- SiGe [P-3m1]: DFT (PBEsol) elastic stiffness constant C44 43.18 GPa